At the r2SCAN level, AgBaOH (P4/nmm, no. 129) shows a ΔEf of -1.2 eV per atom. According to PET-OMat-S (machine-learned potential), ordered ScZr₀.₅Ti₀.₅Ag₄ (I4/mmm, no. 139) has a ΔEf of -0.2 eV per atom.